Crystal	Symmetry	System	Theory	Remark	Result
bare W(110)	-	(cyclopentadienyl)tris(dimethylamido)hafnium adsorbed on a full inhibitor layer of diethyl sulfide (bound by Et2S → C2H5S* + C2H5*; 2.7 per nm²), 1.48 nm² cell, gas at 10 Pa	transition-state theory on rev-vdW-DF2//r2SCAN+rVV10	not checked against measurements; with estimated vibrations	log10 θ_eq of the intact molecule at 250 °C, neglecting reactions -10.0
the reaction Mo((CH3)3CN)2(CH3NCH2)(N(CH3)2)* → Mo((CH3)3CN)2(N(CH3)2)* + CH3NCH2* on Mo(111)	-	-	rev-vdW-DF2	this method puts whole depositions too far uphill	ΔE_r (each adsorbed species calculated separately) -1.24 eV
cyclo-CH2CH2CHCHCH2CHCHCH adsorbed on Rh(211)	-	-	RPBE//rev-vdW-DF2	the same calculation in rev-vdW-DF2 missed its lab check	formation energy with CH4(g) and H2(g) as reference states 8.63 eV
a free-standing (101) film of 2 cation layers cut from tetragonal (P42/nmc) Hf0.5Zr0.5O2	-	indexed on a 3.6 × 3.6 × 5.2 Å cell, Hf and Zr in alternate planes, in-plane lattice relaxed, with areas as cut, bare	r2SCAN+rVV10	not checked against measurements; the film left that phase as it relaxed, and what it became depends on the search	interlayer spacing between cation layers 1 and 2 (numbered from the surface, averaged over both faces) 3.058 Å
an extra Al atom in amorphous Ti38B25N37	-	relaxed from the largest voids, mean over sites	PBEsol on r2SCAN geometries	the same calculation in r2SCAN missed its lab check; a learned potential made the glass; some hops end in hardly any well; other atoms move most in some hops; single hops understate the barrier to diffusion	activation energy of the lowest-barrier elementary jump 1.74 eV; transition-state solution energy for the easiest hop, relative to bulk aluminum 1.41 eV
gaseous TiCl4(SMe2)	-	name: tetrachloro(dimethyl sulfide)titanium	binary-encounter-Bethe (BEB) theory on Hartree-Fock orbitals with an ωB97M-V threshold	not checked against measurements; Hartree-Fock's electronic state may differ from DFT's	electron-impact total ionization cross section (TICS) at 70 eV 23.7 Å²; electron-impact total ionization cross section (TICS) at 100 eV 23.0 Å²; electron-impact total ionization cross section (TICS) at 200 eV 18.0 Å²; electron-impact total ionization cross section (TICS) at 500 eV 10.4 Å²; electron-impact total ionization cross section (TICS) at 1000 eV 6.30 Å²
β-Ga2O3	C2/m	Y on Ga's site, octahedral Ga site, neutral, 1e20 defects/cm³, averaged over directions	PBEsol (partly with r2SCAN force constants) + T-matrix and Boltzmann transport	the same calculation in r2SCAN missed its lab check; probably a little high, from the phonon mesh	relative lowering of the 300 K lattice thermal conductivity 19 %; extra thermal resistivity at T = 300 K 13 m K/kW
CHCHCHCHCH adsorbed on Si-terminated MnP-type RhSi(011) (axes b < a < c)	-	-	rev-vdW-DF2	-	closest C(ads)–Si(surf) contact 1.87 Å; closest C(ads)–Rh(surf) contact 2.23 Å; longest intra-adsorbate C-C bond length 1.49 Å
ZrO2 glass	-	reaction Zr-O + H2O → Zr-OH + H-O of one molecule with one Zr-O bond, for one 1.96 Å Zr–O bond selected for low product energy, attacked Zr coordinated by 6 O, leaving O by 2 Zr, Zr–O–Zr angle 146°	r2SCAN+rVV10	a learned potential made the glass; other bonds change too; the attacked bond doesn't fully break	zero-point correction to E_TS, with the free gas and the empty glass as reference 0.00 eV; zero-point vibrational energy correction to the reaction energy (isolated molecule and bare glass as reactants) 0.12 eV
biaxially strained Cl-covered Si(001)-(2×1), ε = −1.5%	-	reaction SiCl2(g) + Cl* → SiCl3* (insertion in a surface bond) at a surface Si atom, 2.29 nm² surface cell	transition-state theory on rev-vdW-DF2//r2SCAN+rVV10	not checked against measurements	common logarithm of the barrier-crossing frequency per free site, in s⁻¹, from the gas at 1 Torr and 400 °C -0.7; common logarithm of the barrier-crossing frequency per free site, in s⁻¹, from the gas at 1 Torr and 600 °C -0.3; common logarithm of the barrier-crossing frequency per free site, in s⁻¹, from the gas at 1 Torr and 800 °C 0.1; common logarithm of the barrier-crossing frequency per free site, in s⁻¹, from the gas at 1 Torr and 1000 °C 0.4; base-10 logarithm of the rate constant (s⁻¹) at 400 °C, with the adsorbed state as the initial state 8.3; base-10 logarithm of the rate constant (s⁻¹) at 600 °C, with the adsorbed state as the initial state 9.0
MgSiO3 glass	-	reaction Mg-O + H2O → Mg-OH + H-O of one molecule with one Mg-O bond, at one 3.04 Å bond picked as typical, with the attacked Mg bonded to 5 O, and the leaving O to 2 Si at angles of 77° and 149° to the bond	rev-vdW-DF2 on r2SCAN+rVV10 geometries	not checked against measurements; a learned potential made the glass; other bonds change too; the search is unsure in glasses with a metal; counted from a lower form of the glass	initial-state energy (molecule next to the bond) referenced to the free gas and the bare glass -0.76 eV
aqueous equilibrium [Ni(SO4)(H2O)5] + SO4²⁻ ⇌ [Ni(SO4)2(H2O)4]²⁻ + H2O	-	ligand, in any protonation state: sulfate	PBE0-D3(BJ)/SMD//B3LYP-D4 with 12 explicit outer waters	the same calculation in ωB97M-V/SMD missed its lab check; the method's mean absolute error on like measurements is 2.2 log units; a structure keeps a stray imaginary mode	log K for binding at 25 °C 3.4
a-InGaZnO4 model prepared by cooling at 3 K/ps	-	H atom (neighbours Ga at 1.53 Å (which has 3 O); nearest O at 2.53 and 2.57 Å) at an O vacancy holding one H (charge -1; as H on metal; the missing O was bonded to 1 In and 2 Ga; nearest metals Ga at 1.6 Å, In at 1.6 Å, Ga at 2.2 Å, In at 3.1 Å and Ga at 3.6 Å)	LAK on r2SCAN geometries	such values missed their lab check, which had only other elements; a learned potential made the glass; metals trap two of the electrons, and in HSE06 such forms are almost never as stable as charge +1	C_Q(²H) 0.093 MHz; EFG asymmetry parameter η 0.02
the aqueous cleavage of the Si-Si bond of Si(BH3⁻)(SiH3)(OH)-SiH3 (a cluster model of silicon with boron) by HF	-	3 further explicit waters, etchant at 1 mol/L, direct path with no adduct	ωB97M-V/C-PCM//B3LYP-D4	this method missed its lab check; the change with temperature is unreliable	log10 of the per-bond transition state theory rate in s⁻¹ at 80 °C in 1 M etchant -4.0
ZrClBr2⁺ formation from gas-phase ZrClBr3 (e⁻ + ZrClBr3 → ZrClBr2⁺ + Br + 2e⁻)	-	-	PBE0-D3(BJ)//ωB97X-D3(BJ)	not checked against measurements	minimum energy thermochemically required for the reaction at 0 K 11.88 eV
detachment of the CCHCHCHCH ring from Ni(cyclo[CCHCHCHCH])* on Ni(111), with both the ring and Ni remaining adsorbed	-	-	optB88-vdW//rev-vdW-DF2	this method puts whole depositions too far uphill	ΔE_r (each adsorbed species calculated separately) 0.77 eV